crystal	case	theory	remark	result
the reaction Mo(CH2CHCH2)Cp(CO)2* + O* → Mo(CH2CCH2)Cp(CO)2* + OH* on Mo(111)	-	harmonic transition-state theory on RPBE//rev-vdW-DF2	-	log10 of the forward rate constant in s⁻¹ at 200 °C, per site at unit coverages 5.8; log10 of the forward rate constant in s⁻¹ at 300 °C, per site at unit coverages 7.1; log10 of the forward rate constant in s⁻¹ at 400 °C, per site at unit coverages 8.0; lg(k_rev/s⁻¹) at 300 °C, site-normalised, unit coverages -3.2
reaction Ru(tmm)(CO)3* → Ru(CH2C(CH)CH2)(CO)3* + H* on Ru(0001) precovered with 7.5 NH per nm²	1.59 nm² cell, tmm: trimethylenemethane	harmonic transition-state theory on r2SCAN+rVV10//rev-vdW-DF2	the same calculation in rev-vdW-DF2 missed its lab check on clean surfaces' barriers; may be too fast, as any rise to the separated fragments isn't counted	log10(k_f/s⁻¹) at 200 °C 9.0; log10(k_f/s⁻¹) at 300 °C 9.7; log10(k_f/s⁻¹) at 400 °C 10.3; log10 of the probability of reaction per impinging gas molecule at 300 °C, provided the layer does not block it 0.0
the reaction Ti(N(CH3)2)2(Cp)* → Ti(N(CH3)2)(Cp)* + N(CH3)2* on Al-terminated Al3Ti(110)	-	harmonic transition-state theory on optB88-vdW//rev-vdW-DF2	the same calculation in rev-vdW-DF2 missed its lab check on barriers	log10(k_f/s⁻¹) at 200 °C 7.9; log10(k_f/s⁻¹) at 300 °C 8.8; log10(k_f/s⁻¹) at 400 °C 9.5; lg(k_rev/s⁻¹) at 300 °C, site-normalised, unit coverages 4.0
reaction SiCl2I* → SiClI* + Cl* on Si-terminated ZrSi2(021) (axes c < a < b)	-	harmonic transition-state theory on r2SCAN+rVV10//rev-vdW-DF2	the same calculation in rev-vdW-DF2 missed its lab check on barriers; the barrier may be too low, as DFT didn't follow the whole path	log10(k_f/s⁻¹) at 200 °C 7.8; log10(k_f/s⁻¹) at 300 °C 8.5; log10(k_f/s⁻¹) at 400 °C 9.1; lg(k_rev/s⁻¹) at 300 °C, site-normalised, unit coverages 1.6
the reaction Ir(MeCp)(cod)* + O* → Ir(MeCp)* + cyclo[CH(O)CH2CH2CHCHCH2CH2CH]* on Ir(111)	cod: 1,5-cyclooctadiene	harmonic transition-state theory on optB88-vdW//rev-vdW-DF2	the same calculation in rev-vdW-DF2 missed its lab check on barriers; the path may rise further; only an estimate, as no saddle converged	log10 of the forward rate constant in s⁻¹ at 200 °C, per site at unit coverages -5.3; log10 of the forward rate constant in s⁻¹ at 300 °C, per site at unit coverages -2.0; log10 of the forward rate constant in s⁻¹ at 400 °C, per site at unit coverages 0.3; lg(k_rev/s⁻¹) at 300 °C, site-normalised, unit coverages -17.2
elementary step CH₂CH* → C₂H₂* + H* at the Al/Ir-terminated (110) surface of IrAl	-	harmonic transition-state theory on r2SCAN+rVV10//rev-vdW-DF2	the same calculation in rev-vdW-DF2 missed its lab check on barriers	log10(k_f/s⁻¹) at 200 °C 8.7; log10(k_f/s⁻¹) at 300 °C 9.5; log10(k_f/s⁻¹) at 400 °C 10.0; lg(k_rev/s⁻¹) at 300 °C, site-normalised, unit coverages 2.1
NH₃* + Cl* -> NH₂* + HCl* step on the Ru/Si-terminated CsCl-type RuSi(110) slab	-	harmonic transition-state theory on RPBE//rev-vdW-DF2	-	log10 of the forward rate constant in s⁻¹ at 200 °C, per site at unit coverages -1.4; log10 of the forward rate constant in s⁻¹ at 300 °C, per site at unit coverages 0.9; log10 of the forward rate constant in s⁻¹ at 400 °C, per site at unit coverages 2.5; lg(k_rev/s⁻¹) at 300 °C, site-normalised, unit coverages 10.6
surface reaction AlH(N(CH₃)₃)(ads) → AlH(ads) + N(CH₃)₃(ads) on Cu(111)	-	harmonic transition-state theory on optB88-vdW//rev-vdW-DF2	the same calculation in rev-vdW-DF2 missed its lab check on barriers	log10(k_f/s⁻¹) at 200 °C 6.9; log10(k_f/s⁻¹) at 300 °C 8.1; log10(k_f/s⁻¹) at 400 °C 8.8; lg(k_rev/s⁻¹) at 300 °C, site-normalised, unit coverages 10.0
the reaction Ni(CH2CHCH2)* → Ni(CH2CHCH)* + H* on Al/Ni-terminated NiAl(110) precovered with 6.4 Al(CH3) per nm²	0.94 nm² cell	harmonic transition-state theory on rev-vdW-DF2	this method missed its lab check on clean surfaces' barriers; the layer rearranges into a higher form than its reference, and a lower one may exist	log10(k_f/s⁻¹) at 200 °C 2.4; log10(k_f/s⁻¹) at 300 °C 4.2; log10(k_f/s⁻¹) at 400 °C 5.5
the reaction TiCpCl3* + H* → TiCl3* + CpH* on Si-terminated C54-TiSi2(111)	-	harmonic transition-state theory on optB88-vdW//rev-vdW-DF2	the same calculation in rev-vdW-DF2 missed its lab check on barriers; the path may rise further; only an estimate, as no saddle converged	log10 of the forward rate constant in s⁻¹ at 200 °C, per site at unit coverages -8.8; log10 of the forward rate constant in s⁻¹ at 300 °C, per site at unit coverages -5.0; log10 of the forward rate constant in s⁻¹ at 400 °C, per site at unit coverages -2.4; lg(k_rev/s⁻¹) at 300 °C, site-normalised, unit coverages -1.4
surface reaction chain-C6(ads) → CCCC(ads) + C2(ads) on the (110) surface of CoAl terminated by Al and Co	chain-C6: a chain of bare carbon atoms	harmonic transition-state theory on r2SCAN+rVV10//rev-vdW-DF2	the same calculation in rev-vdW-DF2 missed its lab check on barriers; the barrier may be too low, as DFT didn't follow the whole path; the slab's lower magnetic state isn't used	log10(k_f/s⁻¹) at 200 °C -0.9; log10(k_f/s⁻¹) at 300 °C 1.2; log10(k_f/s⁻¹) at 400 °C 2.7
NH₃* + Cl* → NH₂* + HCl* on CoSi(100) (Co/Si termination)	-	harmonic transition-state theory on rev-vdW-DF2	this method missed its lab check on barriers	log10 of the forward rate constant in s⁻¹ at 200 °C, per site at unit coverages 1.8; log10 of the forward rate constant in s⁻¹ at 300 °C, per site at unit coverages 3.6; log10 of the forward rate constant in s⁻¹ at 400 °C, per site at unit coverages 5.0; lg(k_rev/s⁻¹) at 300 °C, site-normalised, unit coverages 11.2
loss of a C atom from CCC* to the Al-terminated Al₃Ta(110) surface, leaving C2* + C*	-	harmonic transition-state theory on rev-vdW-DF2	this method missed its lab check on barriers; the surface itself rearranges	log10(k_f/s⁻¹) at 200 °C -16.9; log10(k_f/s⁻¹) at 300 °C -11.6; log10(k_f/s⁻¹) at 400 °C -7.9; lg(k_rev/s⁻¹) at 300 °C, site-normalised, unit coverages 6.1
Mo(C₆H₆)₂* dissociation to Mo(C₆H₆)* + C₆H₆* on Mo₃Si(110)-Si	-	harmonic transition-state theory on rev-vdW-DF2	this method missed its lab check on barriers; the path may rise further; only an estimate, as no saddle converged	log10(k_f/s⁻¹) at 200 °C -9.8; log10(k_f/s⁻¹) at 300 °C -5.6; log10(k_f/s⁻¹) at 400 °C -2.7; lg(k_rev/s⁻¹) at 300 °C, site-normalised, unit coverages -26.1; log10 of the reactive uptake coefficient per gas-surface collision at T = 300 °C -13.9
surface reaction SiCl₂OH_ads → SiClOH_ads + Cl_ads on tetragonal MoSi₂(110) terminated by both Mo and Si atoms	-	harmonic transition-state theory on rev-vdW-DF2	this method missed its lab check on barriers; the saddle is mainly another motion than the bond's breaking	log10(k_f/s⁻¹) at 200 °C 11.7; log10(k_f/s⁻¹) at 300 °C 11.8; log10(k_f/s⁻¹) at 400 °C 11.9; lg(k_rev/s⁻¹) at 300 °C, site-normalised, unit coverages 10.8
the reaction CH2CC* → CHCC* + H* on W(110)	-	harmonic transition-state theory on RPBE//rev-vdW-DF2	-	log10(k_f/s⁻¹) at 200 °C 4.5; log10(k_f/s⁻¹) at 300 °C 6.0; log10(k_f/s⁻¹) at 400 °C 7.1; lg(k_rev/s⁻¹) at 300 °C, site-normalised, unit coverages 3.8
reaction AlI* + H* → Al* + HI* on Al/Sc-terminated Al₃Sc(111)	-	harmonic transition-state theory on r2SCAN+rVV10//rev-vdW-DF2	the same calculation in rev-vdW-DF2 missed its lab check on barriers; only an estimate, as no saddle converged	log10 of the forward rate constant in s⁻¹ at 200 °C, per site at unit coverages -13.5; log10 of the forward rate constant in s⁻¹ at 300 °C, per site at unit coverages -8.9; log10 of the forward rate constant in s⁻¹ at 400 °C, per site at unit coverages -5.6; lg(k_rev/s⁻¹) at 300 °C, site-normalised, unit coverages 5.9
*C₂H₄ → *CH₂CH + *H over Rh(111)	-	harmonic transition-state theory on rev-vdW-DF2	this method missed its lab check on barriers	log10(k_f/s⁻¹) at 200 °C 9.0; log10(k_f/s⁻¹) at 300 °C 9.5; log10(k_f/s⁻¹) at 400 °C 9.9; lg(k_rev/s⁻¹) at 300 °C, site-normalised, unit coverages 8.2; log10 of the reactive uptake coefficient per gas-surface collision at T = 300 °C 0.0
the reaction MoO2(NH3)Cl2* → MoO2Cl2* + NH3* on Mo/N-terminated β-Mo2N(001)	-	harmonic transition-state theory on optB88-vdW//rev-vdW-DF2	the same calculation in rev-vdW-DF2 missed its lab check on barriers	log10(k_f/s⁻¹) at 200 °C 5.0; log10(k_f/s⁻¹) at 300 °C 6.5; log10(k_f/s⁻¹) at 400 °C 7.6
surface reaction RuCl₂(CO)₃* + AlCl₃* ⟶ RuCl(CO)₃* + AlCl₄* on the Al-terminated RuAl(100) slab	-	harmonic transition-state theory on r2SCAN+rVV10//rev-vdW-DF2	the same calculation in rev-vdW-DF2 missed its lab check on barriers; only an estimate, as no saddle converged	log10 of the forward rate constant in s⁻¹ at 200 °C, per site at unit coverages 9.5; log10 of the forward rate constant in s⁻¹ at 300 °C, per site at unit coverages 10.0; log10 of the forward rate constant in s⁻¹ at 400 °C, per site at unit coverages 10.3; lg(k_rev/s⁻¹) at 300 °C, site-normalised, unit coverages 4.1
the reaction B2* → 2 B* on Si-terminated NiSi2(111)	-	harmonic transition-state theory on rev-vdW-DF2	this method missed its lab check on barriers	log10(k_f/s⁻¹) at 200 °C -3.8; log10(k_f/s⁻¹) at 300 °C -0.9; log10(k_f/s⁻¹) at 400 °C 1.2; lg(k_rev/s⁻¹) at 300 °C, site-normalised, unit coverages 9.0
elementary step CHCCHC* + O* → CCHCC* + OH* on Co(0001)	-	harmonic transition-state theory on r2SCAN+rVV10//rev-vdW-DF2	the same calculation in rev-vdW-DF2 missed its lab check on barriers; its magnetic state may differ from rev-vdW-DF2's	log10 of the forward rate constant in s⁻¹ at 200 °C, per site at unit coverages -1.2; log10 of the forward rate constant in s⁻¹ at 300 °C, per site at unit coverages 1.4; log10 of the forward rate constant in s⁻¹ at 400 °C, per site at unit coverages 3.2; lg(k_rev/s⁻¹) at 300 °C, site-normalised, unit coverages 4.1
surface reaction cyclo[C(CCH₂)CCHCHCH](ads) → cyclo[C(CCH)CCHCHCH](ads) + H(ads) on NiSi(111) with mixed Ni/Si termination	-	harmonic transition-state theory on RPBE//rev-vdW-DF2	-	log10(k_f/s⁻¹) at 200 °C 5.3; log10(k_f/s⁻¹) at 300 °C 6.8; log10(k_f/s⁻¹) at 400 °C 7.9; lg(k_rev/s⁻¹) at 300 °C, site-normalised, unit coverages 1.4
N(CH₃)₂(ads) → CH₃NCH₂(ads) + H(ads) on Si-terminated IrSi(011) (axes b < a < c)	-	harmonic transition-state theory on rev-vdW-DF2	this method missed its lab check on barriers	log10(k_f/s⁻¹) at 200 °C 6.1; log10(k_f/s⁻¹) at 300 °C 7.2; log10(k_f/s⁻¹) at 400 °C 7.9; lg(k_rev/s⁻¹) at 300 °C, site-normalised, unit coverages 9.6